Calculated properties

crystal; case; functional; remark; result
amorphous InGaZnO₄ with a low mass density of 5.24 g cm⁻³; "O atom (bonded to 2 In and 2 Ga; to 2 In and 1 Ga without the defect; 3.34 Å from the defect) at interstitial H (charge +1; as a hydroxyl; nearest metals Ga at 2.4 Å, Ga at 2.6 Å, In at 2.8 Å, In at 3.1 Å and Zn at 3.3 Å)"; r²SCAN; "not checked against measurements; a learned potential made the glass; includes a lasting rearrangement of the glass; without the cell's charged background, about 0.2 eV higher per unit of positive charge; with the core hole its sign may differ"; "O 1s BE shift (initial state only) vs. mean O BE of the defect-free film 0.67 eV; O 1s binding energy shift without final-state effects, relative to the same atom in the absence of the defect 0.74 eV"
wurtzite AlN doped with 4.17% Fe on the cation sites; σ = 0, Al₄₆Fe₂N₄₈ SQS (one configuration), lowest path found for P reversal of 48 f.u., no constraint on the path; HSE06 on r²SCAN+rVV10 geometries; -; computed band gap (at the transition state) 3.6 eV
rearranged amorphous HfO₂ with F; recoil ejection of F from the surface, single trajectory, topmost F bonded to 1 surface Hf atom and given 7.929 eV of kinetic energy along the outward normal, 1.19 nm² supercell, T = 0 K; r²SCAN molecular dynamics; "the fragment may still share charge with the slab where its flight was stopped; a learned potential made the glass"; "perpendicular kinetic energy E_⊥ of F at 6.23 fs 6.33 eV; perpendicular kinetic energy E_⊥ of F at 13.47 fs 4.50 eV; perpendicular kinetic energy E_⊥ of F at 20.51 fs 3.43 eV; perpendicular kinetic energy E_⊥ of F at 30.24 fs 2.57 eV; perpendicular kinetic energy E_⊥ of F at 41.34 fs 2.07 eV; perpendicular kinetic energy E_⊥ of F at 51.42 fs 1.81 eV"
amorphous gallium zinc oxide with an atomic Ga:Zn ratio of 1:2; "11 non-hydroxyl O atoms (those within 4 Å of the defect) at interstitial H (charge -1; as a hydroxyl; nearest metals Zn at 2.4 Å, Zn at 2.4 Å, Ga at 2.5 Å, Zn at 2.9 Å and Zn at 3.1 Å)"; r²SCAN; "not checked against measurements; a learned potential made the glass; metals trap two of the electrons, and in HSE06 such forms are almost never as stable as charge +1; includes a lasting rearrangement of the glass; without the cell's charged background, about 0.2 eV higher per unit of positive charge"; mean O 1s binding energy shift in the initial-state approximation, relative to the same atoms without the defect 0.05 eV
gaseous VO(NH2); name: amidooxovanadium; G0W0@ωB97X-D3(BJ)//ωB97X-D3(BJ); not checked against measurements; "electron binding energy of occupied level 7, numbered downward from the highest with degenerate levels taken together 11.6 eV; electron binding energy of occupied level 8, numbered downward from the highest with degenerate levels taken together 13.2 eV; electron binding energy of occupied level 9, numbered downward from the highest with degenerate levels taken together 15.8 eV; electron binding energy of occupied level 10, numbered downward from the highest with degenerate levels taken together 25.5 eV; electron binding energy of occupied level 11, numbered downward from the highest with degenerate levels taken together 26.9 eV"
sapphire (Al₂O₃); C–Si defect pair (C_O–Si_Al), defect charge +1, C1 point symmetry; RPBE at r²SCAN's lattice; -; "average distance between the defect Si atom and 3 neighboring O atoms 1.794 Å; length of the defect's C-Si bond 1.823 Å"
bare rutile SnO2(110); ordered monolayer of the sulfonic acid C18H38O3S (R-SO3H → RSO3* + H*, R = octadecyl, H* on a surface anion); BEEF-vdW on rev-vdW-DF2 geometries; "this kind of calculation missed its lab check; sensitive to the slab's thickness; at one density or more, not every molecule is bonded to the surface"; coverage Γ of lowest E per molecule (tested at 2.33, 3.11 and 4.66) 2.33 molecules/nm²
amorphous indium zinc oxide with an atomic In:Zn ratio of 1:1; "Zn atom (neighbours O at 1.85, 1.86, 2.13 and 2.15 Å; nearest metal Zn at 2.77 Å; 2.11 Å from the defect) at an O vacancy (charge +2; the missing O was bonded to 1 In and 2 Zn; nearest metals Zn at 2.0 Å, Zn at 2.1 Å, In at 2.2 Å, Zn at 3.4 Å and Zn at 3.6 Å)"; r²SCAN; "such values missed their lab check; a learned potential made the glass"; "⁶⁷Zn quadrupole coupling constant (C_Q) -39.0 MHz; electric field gradient asymmetry parameter 0.22"
pristine (111) facet of Al; ordered monolayer of the phosphonic acid C11H26NO3P (R-PO(OH)2 → RPO3H* + ½ H2, R = 11-aminoundecyl), molecules packed at 3.63 per nm², 1 to a cell; rev-vdW-DF2; "this kind of calculation missed its lab check; such tilts were far too large"; chain tilt θ_t away from the perpendicular to the surface 51 °
initially bare α-MoO3(010), after replacing 3.1 O per nm² by S; reaction O(surface) + 1/2 S2(g) → S(surface) + 1/2 O2(g), 1.29 nm² slab cell; r²SCAN+rVV10; "not checked against measurements; the slab may be too thin"; mean differential reaction energy over the range from zero to this coverage 1.54 eV
wz-GaN:Sr,Zr with 8.33% Sr and 8.33% Zr as percentages of all cation sites; zero stress, one Ga₄₀Sr₄Zr₄N₄₈ special quasirandom structure (SQS), single-domain; GGA-PBEsol; not checked against measurements; "elastic tensor component C11 270 GPa; elastic tensor component C12 122 GPa; elastic tensor component C13 100 GPa; elastic tensor component C33 277 GPa; elastic tensor component C44 71 GPa"
silicon (100) (clean p(2×2) buckled-dimer starting surface, added fluorine coverage 13.5 nm⁻²); one impact of a neutral 25 eV He atom, incident at 0° to the surface normal, trajectory 0.72 Å from F (height 1.0 Å above the top) and 1.81 Å from Si (depth 0.2 Å below the top), 0 K slab; r²SCAN molecular dynamics; one trajectory, not a mean; "kinetic energy of the remaining atoms at the end of the simulation (271 fs) 7.85 eV; rise in the system's potential energy when the run ends at 271 fs 6.62 eV; total energy absorbed by the damping that represents the bulk at the final time of 271 fs 3.90 eV"
oxygen vacancy near the interface of nitridation-treated SiO₂ on the polar surfaces of 4H-SiC; 0.6 Å into the amorphous SiO2 from interface 2, the C face, (000-1), of 4H-SiC against nitrided SiO2, total charge 0, reaction: Si-C + H2O → Si-OH + H-C; HSE; "one path at one site in one model; an end point may not be fully relaxed; may include a change elsewhere in the stack; the path dips below its start; not checked against measurements"; "E_TS − E_IS 0.65 eV; ΔE = E_final − E_initial -1.37 eV"
Ta diffusion along the coincidence interface of Rh(111) with N-terminated TiN(111); matched at 16:13 surface cells, rotated by 13.9°, TiN strained by -0.4% and -0.4%; GGA-PBEsol; "the same calculation in r2SCAN missed its lab check; an idealized interface"; "Q = E_f + E_m along [-101] (E_f = 0 if no defect must form) 3.12 eV; Q = E_f + E_m along [1-21] (E_f = 0 if no defect must form) 3.12 eV; minimum activation energy over directions, referenced to bulk diffusion -0.93 eV; activation energy in the easiest direction minus the bulk value, plus the segregation energy -2.12 eV"
intermediate in the gas-phase ligand-exchange reaction TiF₄ + SnCl₄ → TiClF₃ + SnCl₃F; singlet, with both the reactant and the product bonds; ωB97X-D3(BJ); -; "entropy relative to the separated reactants at 298 K and 1 bar -142.9 J/(mol K); total Hirshfeld charge of the reactant 1 fragment -0.10 e"
Al(C₂H₅)₃* on Al/Ir-terminated IrAl(110) precovered with 9.8 F*/nm²; slab cell with a surface area of 1.02 nm²; rev-vdW-DF2; "the surface itself rearranges; an adsorbed state may be short-lived; it may split as it lands; the layer has a lower arrangement that the search missed; the search may have missed a lower arrangement of the layer; may include a further rebuilding of the surface"; "Bader charge on the adsorbate (net) 1.14 e; adsorption-induced work function shift Δφ -1.17 eV; ω_max of the adsorbate (harmonic) 3057 1/cm"